Calculated properties

Formula  Case  Method  Remark  Shortest bond from adsorbate S to surface Ta [Å]
atomic S adsorbed on bare cubic TaN(100), distorted  0.65 adsorbates per nm²  r²SCAN+rVV10  the thin slab distorts; the surface is metastable, as it has a lower form  2.17